Calculated properties

4H-silicon carbide (space group No. 186), Ni interstitial, 4H polytype, charge +1, 1 unpaired electron, no free-carrier scattering, 1e20 defects/cm³, averaged over directions | PBEsol (partly with r2SCAN force constants) + T-matrix and Boltzmann transport (remark: the same calculation in r2SCAN missed its lab check on dopants that give free carriers; the defect's scattering is probably a little low; leaves out scattering by the defect's spin or reorientation; rough, as its electronic state depends on the k-points; sensitive to a small gap between the defect's levels) | lattice thermal conductivity reduction at 300 K 60 % | defect-induced thermal resistivity at 300 K 3.6 m K/kW